{"compound": "K2AuCuSe2", "space_group": "C2/m", "method": "PBEsol", "density [g cm⁻³]": 4.527, "mean nearest-neighbour distance [Å]": 2.630, "lattice constant a [Å]": 14.72, "c [Å]": 5.160, "conventional unit cell angle β [°]": 90.69, "average of the 9 shortest interatomic distances from the K site [Å]": 3.468}
{"compound": "CdBe4S3Te2", "space_group": "Imm2", "method": "r²SCAN", "density [g cm⁻³]": 4.248, "mean nearest-neighbour distance [Å]": 2.262, "lattice constant a [Å]": 3.752, "lattice constant b [Å]": 3.804, "c [Å]": 27.38, "average of the 4 shortest interatomic distances from the Be site [Å]": 2.270}
{"compound": "HgZn6S7", "space_group": "R3m", "method": "r²SCAN", "density [g cm⁻³]": 4.757, "mean nearest-neighbour distance [Å]": 2.341, "lattice constant a [Å]": 3.850, "c [Å]": 66.68, "average of the 4 shortest interatomic distances from the Hg site [Å]": 2.520}
{"compound": "ordered PbGe0.4Sn0.6", "space_group": "Imm2", "method": "r²SCAN", "density [g cm⁻³]": 7.115, "mean nearest-neighbour distance [Å]": 2.818, "lattice constant a [Å]": 4.623, "lattice constant b [Å]": 4.650, "c [Å]": 33.38, "average of the 4 shortest interatomic distances from the Pb site [Å]": 2.907}